crystal & space group & theory & density [g/cm³] & energy above competing phases [meV/atom] & cohesive energy [eV/atom] \\
\hline
MoZn6Hg12O17 & No. 8 & r2SCAN & 8.65 & 221 & 2.65 \\